Formula, Case, Functional, Remark, Quadrupole coupling C_Q of ²H [MHz], Field-gradient asymmetry η
"indium gallium oxide (amorphous, 1 In per 2 Ga)", "H atom (of a hydroxyl; nearest O at 0.994 and 1.68 Å; its O has Ga at 1.86 Å (which has 4 O), Ga at 1.88 Å (5 O)) at interstitial H (charge +1; as a hydroxyl; nearest metals Ga at 2.5 Å, Ga at 2.6 Å, Ga at 2.8 Å, Ga at 2.9 Å and In at 3.1 Å)", DFT-r2SCAN, "such values missed their lab check, which had only other elements; a learned potential made the glass; includes a lasting rearrangement of the glass", 0.205, 0.08
amorphous In-Ga-Zn-O (In:Ga:Zn = 3:1:1), "H atom (neighbours Zn at 1.64 Å (which has 3 O), In at 1.85 Å (5 O); nearest O at 2.36 and 2.66 Å) at an O vacancy with one H 4.0 Å away (charge -1; as H on metal; the missing O was bonded to 2 In and 2 Zn; the metals nearest to the vacant site are Ga at 1.6 Å, In at 1.6 Å, Zn at 2.1 Å, Ga at 3.2 Å and Zn at 3.4 Å)", DFT-r2SCAN, "such values missed their lab check, which had only other elements; a learned potential made the glass; it may ionize in a larger cell; metals trap two of the electrons, and in HSE06 such forms are almost never as stable as charge +1", 0.089, 0.03
amorphous In-Ga-Zn oxide (In:Ga:Zn = 1:4:1), "H atom (neighbours Zn at 1.64 Å (which has 4 O), Zn at 1.78 Å (4 O); nearest O at 2.44 and 2.48 Å) at an O vacancy holding one H (charge -1; as H on metal; the missing O was bonded to 3 Ga and 1 Zn; nearest metals Ga at 1.5 Å, Ga at 1.8 Å, Zn at 2.2 Å, Ga at 2.4 Å and Zn at 3.4 Å)", HSE06 on r2SCAN geometries, "such values missed their lab check, which had only other elements; a learned potential made the glass; it may ionize in a larger cell; metals trap two of the electrons, and in HSE06 such forms are almost never as stable as charge +1", 0.049, 0.69
"indium zinc oxide (amorphous, 1 In per 5 Zn)", "H atom (neighbours Zn at 1.74 Å (which has 3 O), In at 2.27 Å (5 O); nearest O at 2.75 and 2.96 Å) at an O vacancy holding one H (charge -1; as H on metal; the missing O was bonded to 1 In and 3 Zn; nearest metals Zn at 1.9 Å, Zn at 2.0 Å, Zn at 2.1 Å, In at 2.6 Å and Zn at 3.1 Å)", HSE06 on r2SCAN geometries, "such values missed their lab check, which had only other elements; a learned potential made the glass; metals trap two of the electrons, and in HSE06 such forms are almost never as stable as charge +1", 0.036, 0.21
"indium gallium oxide (amorphous, 1 In per 5 Ga)", "H atom (of a hydroxyl; nearest O at 0.972 and 2.09 Å; its O has Ga at 1.89 Å (which has 4 O), Ga at 1.91 Å (5 O)) at interstitial H (charge -1; as a hydroxyl; nearest metals Ga at 2.5 Å, Ga at 2.6 Å, Ga at 2.8 Å, Ga at 3.0 Å and Ga at 3.2 Å)", HSE06 on r2SCAN geometries, "such values missed their lab check, which had only other elements; a learned potential made the glass; metals trap two of the electrons, and in HSE06 such forms are almost never as stable as charge +1; includes a lasting rearrangement of the glass", 0.273, 0.09
amorphous In-Ga-Zn oxide (In:Ga:Zn = 4:1:1), "H atom (neighbours In at 1.84 Å (which has 4 O), In at 1.93 Å (5 O); nearest O at 2.61 and 2.64 Å; H at 2.09 Å) at an O vacancy holding two H (charge 0; as two H on metals; the missing O was bonded to 3 In and 1 Zn; nearest metals In at 2.2 Å, Zn at 2.2 Å, In at 2.3 Å, In at 2.5 Å and Ga at 3.2 Å)", DFT-r2SCAN, "such values missed their lab check, which had only other elements; a learned potential made the glass", 0.047, 0.50
"gallium zinc oxide (amorphous, 5 Ga per 1 Zn)", "H atom (of a hydroxyl; nearest O at 0.977 and 1.81 Å; its O has Ga at 1.91 Å (which has 5 O), Zn at 1.91 Å (4 O)) at interstitial H (charge -1; as a hydroxyl; nearest metals Ga at 2.3 Å, Zn at 2.4 Å, Ga at 2.6 Å, Ga at 3.1 Å and Zn at 3.2 Å)", LAK on r2SCAN geometries, "such values missed their lab check, which had only other elements; a learned potential made the glass; metals trap two of the electrons", 0.252, 0.13
"indium zinc oxide (amorphous, 5 In per 1 Zn)", "H atom (of a hydroxyl; nearest O at 0.983 and 1.95 Å; its O has In at 2.15 Å (which has 5 O), In at 2.23 Å (5 O), In at 2.44 Å (6 O)) at interstitial H (charge +1; as a hydroxyl; nearest metals In at 2.6 Å, In at 2.8 Å, In at 2.9 Å, In at 2.9 Å and In at 3.1 Å)", DFT-r2SCAN, "such values missed their lab check, which had only other elements; a learned potential made the glass", 0.244, 0.04
amorphous In2O3, "H atom (of a hydroxyl; nearest O at 0.975 and 2.05 Å; its O has In at 2.17 Å (which has 4 O), In at 2.19 Å (6 O)) at interstitial H (charge -1; as a hydroxyl; nearest metals In at 2.5 Å, In at 2.6 Å, In at 2.7 Å, In at 2.9 Å and In at 3.0 Å)", LAK on r2SCAN geometries, "such values missed their lab check, which had only other elements; a learned potential made the glass; it may ionize in a larger cell; metals trap two of the electrons, and in HSE06 such forms are almost never as stable as charge +1", 0.266, 0.04
"indium gallium oxide (amorphous, 2 In per 1 Ga)", "H atom (neighbours In at 1.91 Å (which has 6 O), In at 2.14 Å (5 O), In at 2.40 Å (5 O); nearest O at 2.41 and 2.45 Å) at an O vacancy holding one H (charge +1; as H on metal; the missing O was bonded to 4 In; nearest metals In at 2.0 Å, In at 2.3 Å, In at 2.4 Å, In at 2.5 Å and In at 3.3 Å)", DFT-r2SCAN, "such values missed their lab check, which had only other elements; a learned potential made the glass; includes a lasting rearrangement of the glass", 0.031, 0.86
amorphous In-Ga-Zn-O (In:Ga:Zn = 10:1:1), "H atom (neighbours Zn at 1.85 Å (which has 5 O), Ga at 1.97 Å (4 O), In at 2.08 Å (5 O); nearest O at 2.44 and 2.48 Å) at interstitial H (charge -1; as H on metal; nearest metals Zn at 1.9 Å, Ga at 2.0 Å, In at 2.1 Å, In at 3.1 Å and In at 3.1 Å)", HSE06 on r2SCAN geometries, "such values missed their lab check, which had only other elements; a learned potential made the glass; usually not the lowest form at this charge; the sign means little, as η is near 1", -0.022, 0.92
amorphous In-Ga-Zn-O (In:Ga:Zn = 2:3:1), "H atom (of a hydroxyl; nearest O at 0.989 and 1.85 Å; its O has Ga at 1.90 Å (which has 4 O), In at 2.24 Å (6 O), In at 2.57 Å (4 O)) at interstitial H (charge -1; as a hydroxyl; nearest metals Ga at 2.4 Å, Ga at 2.8 Å, Zn at 2.8 Å, In at 2.9 Å and In at 3.1 Å)", DFT-r2SCAN, "such values missed their lab check, which had only other elements; a learned potential made the glass; it may ionize in a larger cell; metals trap two of the electrons, and in HSE06 such forms are almost never as stable as charge +1; includes a lasting rearrangement of the glass", 0.227, 0.08